DFT-PBEsol gives the band of the bend of SiH bonded to Cl and two Si (mixed with the wag of SiH2 bonded to two Si; the lower in wavenumber of 2 such; one mode per cell) at the reacting site before the step Cl* + H* → HCl(g) (with both atoms from the first of two neighbouring top atoms that aren't dimerised (SiH-Cl and SiH-H); each site atom also has an outer H) on Si(001)-(2×1) slab with the remaining surface sites passivated by hydrogen (2.4 nm² supercell) (remark: not checked against measurements; rough, from few k-points) a sum of the two in-plane components of the infrared intensity per cell of 47 km/mol.
DFT-PBEsol predicts that the band of the Si-C stretch of CH3 bonded to Si (mixed with the motion of the slab's own bonds; 8 modes per cell) on α-cristobalite SiO2(101) with 4.9 Si-CH3 per nm² (1.6 nm² supercell) (remark: not checked against measurements; less sure, as it couples to atoms that were held) has a surface-normal component of the infrared intensity per cell of 40 km/mol.